First-principles data

HSE run on CaFe2Si2 (space group I4/mmm), under uniaxial strain of -2% in the [001] direction finished: density of states within about 0.2 eV of the Fermi level = 0.364 states/eV per atom, spin polarisation near the Fermi level = -29.49 %, largest spin moment on one atom = 1.470 μB
PET-OMat-S (machine-learned potential) run on Ti5Ni3 (space group Im-3m) finished: longitudinal speed of sound in a polycrystal = 5.366 km/s, transverse speed of sound in a polycrystal = 2.243 km/s, elastic Debye temperature = 312.2 K
HSE run on TaNi2 (space group Fd-3m) finished: energy of formation = -0.1 eV/atom
PET-OMat-S (machine-learned potential) run on In2GaP3 (space group C2/m) finished: lowest optical phonon at the zone centre (negative if imaginary) = -28.39 cm⁻¹
r²SCAN run on PbZnSSe (space group R3m) finished: hole mass (harmonic mean over directions) = 0.415 m_e
EAM (force field) run on Zr5Ni4Al (space group P4/m) finished: bulk modulus = 118 GPa
PET-OMat-S (machine-learned potential) run on Cr2ZnGa (space group I4/mmm) finished: energy of formation = 0.1 eV/atom
LDA run on CrAsS4 (space group C2/m), initially C2/m, polymorph 2 (remark: doubtful: it includes the strain energy of another functional's geometry) finished: energy relative to the C2/m (form 1) structure = -99.57 meV/atom
evGW0@r2SCAN run on AuCl3 (space group P21/c) finished: theoretical band gap = 3.3 eV
LDA run on Ti4FeRh (space group P4/mmm) (remark: doubtful: it includes the strain energy of another functional's geometry) finished: energy of formation = -0.5 eV/atom
rev-vdW-DF2 run on NaCoCl3 (space group Cmc21) finished: energy of formation = -1.2 eV/atom
GGA-PBEsol run on Ba2Ag4In3Ga (space group P-4m2) finished: volume = 25 Å³/atom